Computed values

tetragonal Zr2Ge (I4/mcm, tetragonal) by DFT (LDA) -> softest optical mode frequency at q = 0 (negative if unstable) 130.7 1/cm
tetragonal In2Pd (I4/mcm, tetragonal) by HSE12 -> softest optical mode frequency at q = 0 (negative if unstable) 78.03 1/cm
YAgS2 (P-421m) by DFT (PBEsol) -> softest optical mode frequency at q = 0 (negative if unstable) 45.87 1/cm
BaCrNiAs2 (I-4m2), at 8 GPa by DFT (r2SCAN) (remark: doubtful) -> softest optical mode frequency at q = 0 (negative if unstable) 107.1 1/cm
ZrTa2C (Cmmm), -1% biaxial strain in the (001) plane by DFT (r2SCAN) -> softest optical mode frequency at q = 0 (negative if unstable) 109.9 1/cm
KHS (P21/m) by DFT (r2SCAN) -> softest optical mode frequency at q = 0 (negative if unstable) 55.63 1/cm, direction-averaged optical dielectric constant 2.708, isotropically averaged refractive index n(λ → ∞) 1.645
orthorhombic PbHf3C (Cmcm, orthorhombic) by DFT (r2SCAN) -> softest optical mode frequency at q = 0 (negative if unstable) 71.21 1/cm
1T-TaS2, +2.4% uniaxial strain along [11-20] by HSE06+D3(BJ) -> softest optical mode frequency at q = 0 (negative if unstable) 233.4 1/cm
tetragonal PbTi2Zr2As (I4mm, tetragonal), on the lattice of Zr2Ti2PbSb by MACE-MPA-0 (machine-learned potential) -> softest optical mode frequency at q = 0 (negative if unstable) 70.46 1/cm
RbBiSTe (R3m) by DFT (r2SCAN) -> softest optical mode frequency at q = 0 (negative if unstable) 47.26 1/cm, direction-averaged optical dielectric constant 8.533, isotropically averaged refractive index n(λ → ∞) 2.921
Al3PAsSb (Cm), +2.25% shear strain between [010] and [001] by DFT (r2SCAN) -> softest optical mode frequency at q = 0 (negative if unstable) 55.11 1/cm
PtNi2Ge3 (P4/mmm) by hybrid DFT (HSE06) -> softest optical mode frequency at q = 0 (negative if unstable) 30.25 1/cm
TaAsO (P21/c) by DFT (r2SCAN) -> softest optical mode frequency at q = 0 (negative if unstable) 43.71 1/cm
Mn2FeGa (F-43m) by PET-OMat-S (machine-learned potential) -> softest optical mode frequency at q = 0 (negative if unstable) 198.7 1/cm
NiCu4 (I4/m), +2.4% biaxial strain in the (001) plane, other dimensions held by hybrid DFT (HSE06) -> softest optical mode frequency at q = 0 (negative if unstable) 138.8 1/cm
orthorhombic MgSrBaAs2 (Cmc2_1, orthorhombic), at 1 GPa by DFT (PBEsol) -> softest optical mode frequency at q = 0 (negative if unstable) 65.06 1/cm